DFT results

Formula; Space group; Method; Volume per atom [Å³/atom]
CrS2 (chromium disulfide); R3m, #160; rev-vdW-DF2; 16.0